Calculated properties

compound  space group  system  method  remark  result
L12 La3In  Pm-3m  (111) surface, 11.7 Å film  r²SCAN  doubtful  D(E) averaged from about 0.2 eV below to about 0.2 eV above EF 1.201 states/eV per atom
W4Mo  R-3m  (0001) surface, 9.1 Å film  AM05  -  D(E) averaged from about 0.2 eV below to about 0.2 eV above EF 0.703 states/eV per atom
Hg2In  I4/mmm  -  GGA-PBEsol  -  D(E) averaged from about 0.2 eV below to about 0.2 eV above EF 0.346 states/eV per atom; Fermi-surface average of vF 13.05 10⁵ m/s
TiZrCS  R3m, No. 160  (11-20) slab, 10.0 Å film  RPBE  -  D(E) averaged from about 0.2 eV below to about 0.2 eV above EF 0.364 states/eV per atom